Computed values

gaseous 2,2,2-trifluoroethanol (CF3CH2OH), F atom (bonded to C; one of 3 alike), isolated molecule; all-electron r2SCAN ΔSCF on r2SCAN+rVV10 geometries; F 1s BE shift (reference: F attached to H in HF vapor): -0.11 eV
GaN(10-10) slab with each top Ga terminated by a single NH₂ and each top N by a single H, F atom (no bond to the surface; accepting 3 H bonds from N) of reacted HF (split into F (with no bond to the surface) and H (on N)), coverage 1.01 per nm²; PBEsol ΔSCF on r2SCAN+rVV10 geometries (remark: not checked against measurements; other products may be lower); F 1s BE shift (reference: F attached to H in HF vapor): -7.41 eV